Simulation summary

formula  functional  remark  work function Φ [eV]
Ir(111) surface alloy with 25 at.% Cr in the outermost layer  r2SCAN+rVV10  the program warned about an electronic state; the added element's arrangement is assumed  5.42